Computed values

Crystal, Symmetry, Functional, Result
alpha-O8W2Zr, -, DFT (r2SCAN), ⟨V_Bader⟩(Zr) 10.2 Å³; ⟨V_Bader⟩(W) 11.4 Å³; ⟨V_Bader⟩(O) 18.1 Å³
Mo6Fe6C, Fd-3m, DFT (r2SCAN), volume magnetization μ0M 0.95 T; degree of spin polarisation at the Fermi energy -1 %
AgAs2O6, C2/m, DFT (r2SCAN), energy separation to the next valence band of the same spin 0.22 eV
La4AgN, Pmmn, DFT (r2SCAN), imaginary dielectric function ε2 (interband only) at 0.5 eV 67; imaginary dielectric function ε2 (interband only) at 0.75 eV 40; imaginary dielectric function ε2 (interband only) at 1 eV 27; imaginary dielectric function ε2 (interband only) at 1.25 eV 23; imaginary dielectric function ε2 (interband only) at 1.5 eV 17; imaginary dielectric function ε2 (interband only) at 2 eV 13
hexagonal Al3Sc5Y, #193, DFT (r2SCAN), ρ × λ (worst axis) 26.2 ×10⁻¹⁶ Ω m²; spin polarization of the current 15 %
triclinic C7H7N3O6, #2, r2SCAN+rVV10 shifted to the HSE06 gap, 589 nm refractive index along an indicatrix axis inclined at 48° to b 1.49; n(589 nm) nearly ⊥ ab 1.91; real part of the refractive index at 589 nm with the electric field 34° off the a axis 2.17
tetragonal Cl7MnTl3, #127, r2SCAN+U+rVV10, Tl 6s orbital occupancy per atom 1.9; normalized first moment of the occupied Tl 6s projected density of states about the VBM -3.09 eV; Tl 6p orbital occupancy per atom 0.7; Mn 3d orbital occupancy per atom 5.1; normalized first moment of the occupied Mn 3d projected density of states about the VBM -4.38 eV; Cl 3p orbital occupancy per atom 5.4
rhombohedral Au2Mg4Sn, #166, DFT (r2SCAN), Au 5d PDOS at EF (states/eV/Au atom) 0.039; Sn 5s PDOS at EF (states/eV/Sn atom) 0.062; Sn 5p PDOS at EF (states/eV/Sn atom) 0.48
NiGe2P3, Imm2, DFT (r2SCAN), Ni 3d PDOS at EF (states/eV/Ni atom) 0.61; Ge 4s PDOS at EF (states/eV/Ge atom) 0.012; Ge 4p PDOS at EF (states/eV/Ge atom) 0.071; P 3p PDOS at EF (states/eV/P atom) 0.18
UMo13P9, P-6m2, DFT (r2SCAN), first-neighbor distance r(Mo–P) 2.38 Å; first-neighbor distance r(U–P) 2.92 Å
orthorhombic C18H10FeN6Ni, #58, r2SCAN + spin-orbit coupling, spin splitting of the valence band 0.00 meV; k-linear spin-splitting coefficient of the valence band 0.00 eV Å; SOC-induced conduction-band spin splitting 0.00 meV; coefficient α of the linear-in-k spin splitting in the conduction band 0.00 eV Å
hexagonal Fe3Nb2Pt, #194, DFT (r2SCAN), imaginary dielectric function ε2 (interband only) at 3 eV 19; imaginary dielectric function ε2 (interband only) at 5 eV 9.5